compound, system, method, remark, harmonic wavenumber [cm-1]
β-Si3N4(0001) with 6.0 NH2/nm² and 6.0 NH/nm², "band of the scissor of NH2 bonded to Hf and Si (one mode per cell) at the reacting site after the step N-H* + Hf(NEtMe)4 → N-Hf(NEtMe)3* + HNEtMe, 1.5 nm² cell", PBEsol, such values missed their lab check in r2SCAN+rVV10; the product may have lower forms, 1504